crystal; case; functional; remark; tensile (+) or compressive (−) surface stress along the cell's 6.73 Å axis [N/m]; surface stress in the in-plane direction orthogonal to the 6.73 Å edge of the surface cell (positive values tensile) [N/m]; shear surface stress along the 6.73 Å cell edge (absolute value) [N/m]
slab model of the monoclinic Hf0.5Zr0.5O2 (-111) surface (P21/c, free-standing, 5 cation layers); hafnium planes alternating with zirconium planes, each surface having 4 oxygen atom(s) per 44 Å² cell replaced with 2 fluorine atoms apiece; r²SCAN+rVV10; not checked against measurements; -0.42; -0.69; 0.36